HSE predicts that Ag$_2$Zn$_2$TeO$_6$(010) surface (C2/m) (13.8 Å film) has a nearest-neighbor distance averaged over all atoms of 1.996 Å, a z$_{max}$ − z$_{min}$ of the slab's atomic positions of 12.12 Å and a shortest nearest-neighbor distance of 1.896 Å. HSE predicts that a neutral Li interstitial in RbGeSbBr6 (P312) (27-atom cell) has a net spin magnetic moment per cell of 1 μB. r²SCAN gives MgBeC (F$\bar{4}$3m) a harmonic mean of the directional hole effective masses of 0.406 m_e and a mixing energy relative to Mg$_2$C and Be$_2$C in the Fm$\bar{3}$m structure of 237.1 meV atom⁻¹. GGA-PBEsol predicts that the point defect Na$_{\mathrm{W}}$ in ZnWO$_4$ (P2/c) (1 in 4) (remark: doubtful: it relaxed to a cell whose proportions differ from the given one's by over 8%) has a net spin magnetic moment per cell of 5 μB and a largest atomic spin magnetic moment of 0.898 μB.